First-principles data

With MACE-MPA-0+D3(BJ) (machine-learned potential), we obtain for As replacing Se in BiSbSeTe₂ (space group R3m) (1 in every 7 substituted) a substitution energy of 1.01 eV.

With GGA-PBEsol, we obtain for Al replacing Ga (site 3 of 3) in ordered In₀.₅Ga₁.₅O₃ (space group R3) (1 in every 12 substituted) a substitution energy of -2.77 eV.